Calculated properties

GAM gives orthorhombic Al4 Hf1 Ni2 Y1 (space group Amm2) a density of states within about 0.4 eV of the Fermi level of 0.390 states/eV per atom.
r2SCAN gives a Si_Sn center (next to 2 Ge and 2 Sn) in monoclinic Ge3 Sn2 (space group C2) (on 1 of 12 sublattice sites) a density of states within about 0.4 eV of the Fermi level of 0.033 states/eV per atom.
r2SCAN gives Ti substituting for Mo in SrMo6Se8 (space group R-3) (1 in 12) (remark: doubtful: the average over energy may be far from the value at the Fermi level itself, and can even change the other way) a density of states within about 0.4 eV of the Fermi level of 0.334 states/eV per atom.
optB88-vdW predicts that LaIr4Ge6 (space group I-42m) has a density of states within about 0.4 eV of the Fermi level of 0.333 states/eV per atom.
HISS gives a Sr_Zn[0] center (4-fold site) in tetragonal Ga4 Ge1 Sr2 Zn3 (space group P-4m2) (supercell of 30 atoms) a density of states within about 0.4 eV of the Fermi level of 0.236 states/eV per atom.
r2SCAN gives rhombohedral Ge2 Mg2 Rh3 (space group R-3m) a density of states within about 0.4 eV of the Fermi level of 0.391 states/eV per atom.
r2SCAN gives C substituting for N (site 1 of 2) in Mn2N (space group P-31m) (1 in 9) a density of states within about 0.4 eV of the Fermi level of 0.501 states/eV per atom, a spin polarisation near the Fermi level of -6.77 %, a net spin moment of the cell of 45.38 μB and a largest spin moment on one atom of 2.540 μB.
rev-vdW-DF2 predicts that a neutral Pt vacancy (site 1 of 4) in Nb2Pt9Au (space group P4/mmm) (24-atom cell) has a density of states within about 0.4 eV of the Fermi level of 0.548 states/eV per atom.
PBEsol predicts that a V_Si[0] center (site 1 of 2) in orthorhombic Ni3 Ru1 Si8 (space group Fmmm) (supercell of 24 atoms) has a density of states within about 0.4 eV of the Fermi level of 0.317 states/eV per atom.
HSE06 predicts that a neutral O vacancy (1-fold site) in SiBi3O7 (space group P63) (44-atom cell) has a density of states within about 0.4 eV of the Fermi level of 0.270 states/eV per atom.
LDA predicts that monoclinic Ir1 Si1 Ta1 (space group P2_1/m) has a density of states within about 0.4 eV of the Fermi level of 0.407 states/eV per atom.
HSEsol gives a neutral Sn vacancy (site 1 of 3) in Sr2Cu3ZnSn4 (space group P-4m2) (30-atom cell) a density of states within about 0.4 eV of the Fermi level of 0.311 states/eV per atom.
LDA predicts that a neutral Mg vacancy in Mg2Ni3B (space group R-3m) (24-atom cell) has a density of states within about 0.4 eV of the Fermi level of 0.557 states/eV per atom.
PBEsol predicts that tetragonal Hf1 N4 Ti2 Zr1 (space group P4mm) has a density of states within about 0.4 eV of the Fermi level of 0.385 states/eV per atom.
r2SCAN predicts that a V_Nb[0] center in rhombohedral F6 Nb1 Zn1 (space group R-3) (supercell of 32 atoms) has a density of states within about 0.4 eV of the Fermi level of 0.785 states/eV per atom.
r2SCAN gives cubic Cr12 Ir3 Rh1 (space group Fm-3) a density of states within about 0.4 eV of the Fermi level of 1.333 states/eV per atom and an energy of mixing from Cr3Ir and Cr3Rh in the Pm-3n structure of -0.759 meV/atom.